First-principles data

bare Si0.5Ge0.5(100), with buckled dimers (p(2×2)), N atom (bonded to 2 C and Si, and to Si of the surface) of intact adsorbed SiMe2(NMe2)2, coverage 0.82 per nm²; r2SCAN+rVV10 (remark: one random arrangement of the alloy; at best metastable, as a reacted form is lower); interatomic distance between bonded N and C atoms: 1.50 Å; interatomic distance between bonded N and Si atoms: 1.88 Å; length of the N-Si bond to the substrate: 1.97 Å; height above the topmost non-hydrogen atom of the adsorbate-free surface: 1.4 Å
clean β-Si$_{3}$N$_{4}$(0001) slab, N atom (bonded to 2 C and Zr, and to Si of the surface; one of 3 alike) of intact adsorbed Zr(NMe2)4, θ = 0.67 nm⁻²; r2SCAN+rVV10 (remark: the surface is metastable, as it has a lower form; partly dissociated, with a bond stretched by over 18%); interatomic distance between bonded N and C atoms: 1.49 Å; interatomic distance between bonded N and Zr atoms: 2.50 Å; length of the N-Si bond to the substrate: 1.80 Å; height above the topmost non-hydrogen atom of the adsorbate-free surface: 1.4 Å
chlorinated α-Al$_{2}$O$_{3}$(0001) (5.1 terminal Cl/nm², 5.1 bridging OH/nm²), N atom (in C6H18N3Zr; bonded to 2 C and Zr, and to Al of the surface) of the adsorbed product of the step O-H* + Zr(NMe2)4 → O-Zr(NMe2)3* + HNMe2, θ = 0.73 nm⁻²; r2SCAN+rVV10 (remark: the product may have lower forms); interatomic distance between bonded N and C atoms: 1.49 Å; interatomic distance between bonded N and Zr atoms: 2.29 Å; length of the N-Al bond to the substrate: 1.88 Å; height above the topmost non-hydrogen atom of the adsorbate-free surface: -0.3 Å
AlN(0001), with OH on three in four of the top Al atoms and H2O on the rest, N atom (bonded to 2 C and Hf; accepting an H bond from O; one of 3 alike) of intact adsorbed Hf(NMe2)4, coverage 1.00 per nm²; r2SCAN+rVV10 (remark: the slab has an unscreened polarization field; the surface is metastable, as it has a lower form; at best metastable, as a reacted form is lower); interatomic distance between bonded N and C atoms: 1.46 Å; interatomic distance between bonded N and Hf atoms: 2.11 Å; hydrogen-bond distance to the H of the donor O–H group: 1.79 Å; height above the topmost non-hydrogen atom of the adsorbate-free surface: 2.4 Å